DFT results

Formula, Space group, Case, Method, Result
InAlAsBi, R3m, "Se substituting for Bi, 14.3% Se", GGA-PBEsol, lattice constant a 4.362 Å; lattice constant c 21.52 Å; mean distance from the doped site to its 4 nearest neighbours 2.650 Å; change in volume per atom -1.100 %
W₂Nb₂S₇Se, Pm, -, GFN1-xTB (tight binding), density of states within about 0.4 eV of the Fermi level 0.530 states/eV per atom